{"formula": "SnGe5", "sg": "Imm2", "xc": "r²SCAN", "remark": "without LO-TO splitting", "highest-frequency Γ mode without LO–TO splitting [1/cm]": 284}
{"formula": "Pd2Te2IBr3", "sg": "Pm", "xc": "rVV10", "remark": "without LO-TO splitting", "highest-frequency Γ mode without LO–TO splitting [1/cm]": 201}
{"formula": "Ga3AlN3Sb", "sg": "Cm", "xc": "GGA-PBEsol", "remark": "without LO-TO splitting", "highest-frequency Γ mode without LO–TO splitting [1/cm]": 601}
{"formula": "AuAlSeTe", "sg": "I212121", "xc": "r²SCAN", "remark": "without LO-TO splitting", "highest-frequency Γ mode without LO–TO splitting [1/cm]": 351}